SnSeTe (space group C2/m), (100) slab, slab thickness = 11.6 Å | DFT (LDA) | work function Φ: 5.42 eV
YLa2Mg (space group I-4m2), (100) slab, slab thickness = 7.4 Å | HISS | work function Φ: 2.93 eV
AgPd2La3 (space group R-3c), (11-20) slab, slab thickness = 11.5 Å | DFT-PBEsol | work function Φ: 2.60 eV
MoWS2Se2, Sb-on-Se substitution (Sb_Se) (next to 2 Mo and 1 W) in a sheet, sublattice concentration 1/12 | vdW-DF2 (remark: doubtful) | work function Φ: 6.18 eV
Sn (space group P63/mmc), (0001) slab, hydrogen-terminated film, 15.1 Å thick | PBEsol+D3 | work function Φ: 4.31 eV
Ni2Fe3 (space group Pmna), (100) slab, slab thickness = 8.0 Å | DFT (LDA) | work function Φ: 5.19 eV
GaNi5Se2 (space group I4/mmm), isolated sheet, 2-layer-thick film | DFT-r2SCAN | work function Φ: 4.89 eV
Ca3La4, (101) film, about 11 Å thick ({771} on the underlying cubic axes), with Li for the outermost Ca | DFT-r2SCAN | work function Φ: 2.84 eV
Al3Ga2IrSc3, (10-10) surface slab, thickness ≈ 12 Å, indices referred to the ordered cell, Sn substituted for the outermost Ga | DFT-r2SCAN | work function Φ: 3.72 eV
BiIn2Au3 (space group Cmcm), (010) slab, slab thickness = 3.8 Å | DFT-r2SCAN | work function Φ: 3.98 eV
Rh3V2 (space group Immm), (010) slab, slab thickness = 5.4 Å | DFT-PBEsol | work function Φ: 4.64 eV
In2BSb3 (space group I-4m2), (100) surface, 8.5 Å film | r²SCAN+SOC | work function Φ: 4.29 eV